Q: What does optB88-vdW//r²SCAN+rVV10 give for tricarbonyl(cycloheptatriene)molybdenum adsorbed on a full inhibitor layer of butylphosphonic acid (bound by BuPO3H2 → PC4H10O3* + ½ H2; 5.6 per nm²), less one molecule per cell, on bare TiN(100) slab (1.78 nm² supercell) (remark: not checked against measurements; its electronic state is in doubt)?
A: The molecular E<sub>ads</sub>, negative for exothermic adsorption is -0.73 eV.

Q: What does harmonic transition-state theory on optB88-vdW//rev-vdW-DF2 give for the reaction SiF3N(CH3)2* → SiF2N(CH3)2* + F* on Co/Si-terminated CoSi(100) (remark: the same calculation in rev-vdW-DF2 missed its lab check on barriers)?
A: The decadic logarithm of the forward rate coefficient in s⁻¹ at 200 °C is 3.9, the decadic logarithm of the forward rate coefficient in s⁻¹ at 300 °C is 5.3, the decadic logarithm of the forward rate coefficient in s⁻¹ at 400 °C is 6.3, the log10 of the reverse rate constant in s⁻¹ at 300 °C, per site at unit coverages is -0.8 and the log10 of the reaction probability per incident gas molecule at 300 °C is -4.8.

Task: estimate the ωB97M-V//ωB97X-D3(BJ) result for the gas-phase dissociation BH(OEt)⁺ → B(OEt) + H⁺ (remark: not checked against measurements).
Answer: dissociation energy at 0 K 9.67 eV

Task: estimate the ωB97M-V//ωB97X-D3(BJ) result for gaseous CoH(CO)2 (name: dicarbonylhydridocobalt).
Answer: weight of Co-centered 3d orbitals in the relaxed anion's excess-electron orbital 68 %, weight of C-centered 2p orbitals in the relaxed anion's excess-electron orbital 15 %, weight of O-centered 2p orbitals in the relaxed anion's excess-electron orbital 9 %, weight of C-centered 2s orbitals in the relaxed anion's excess-electron orbital 4 %, contribution from outside the free atoms' occupied shells to the extra electron's orbital in the optimised anion 4 % and root-mean-square radius of the excess electron's orbital at the optimized anion geometry 1.4 Å